[HSE06 on r²SCAN geometries (VASP)] SiC (P63mc), Tl_Si at a single Shockley stacking fault (1SSF) of type (3,1) on (0001), 4H polytype, Zhdanov numbers counted towards the Si face, charge -1, relative to its hexagonal site in the bulk on the polar fault's lower-energy side (remark: not checked against measurements; uncertain by about 0.005 eV from the potential step across the fault): relative defect energy ΔE at a cubic (k) site 0.9 Å from the fault mid-plane towards the anion-polar face = 0.016 eV, site energy at 1.6 Å from the fault center toward the cation face (hexagonal stacking) = -0.073 eV